DFT results

r2SCAN+rVV10 run on amorphous SiO2 with 4.1 OH per nm², reaction O-H* + Ru(PhEt)(Et-chd) → O-Ru(Et-chd)(PhEt·H)* (Ru(PhEt)(Et-chd) = (1-ethyl-1,4-cyclohexadiene)(ethylbenzene)ruthenium), 1.45 nm² cell (remark: this method missed its lab check on barriers; a lower path may exist; an approximate top, which may be no true saddle; one patch of a glass that a learned potential made; the adsorbed and transition states count from slightly different forms of the surface; the slab has a lower form) finished: activation energy from the adsorbed state = 1.25 eV